PET-OMat-S (machine-learned potential) gives FeTi2Si2 [No. 71] a formation energy per atom of -0.69 eV per atom.

r2SCAN meta-GGA gives Ni5AuIn2 [I4/mmm] (on the lattice of CoNi5In2) a DOS within ~0.2 eV of E_F of 0.652 states/eV per atom, a DOS spin polarization near E_F of -61.28 %, a Voigt–Reuss–Hill shear modulus of 82.46 GPa, a Young's modulus (Voigt–Reuss–Hill average) of 220.2 GPa, an elastic modulus C11 of 366.6 GPa and an elastic modulus C12 of 128.3 GPa.

DFT (PBEsol) predicts that CrTi3C2N2 [P-6m2] has a magnetic moment per atom of 0.05 μB/atom.

r2SCAN meta-GGA predicts that Ca4Ni4Al [No. 12] (-0.75% biaxial strain in the (010) plane) has an average volume per atom of 20.2 Å³ per atom.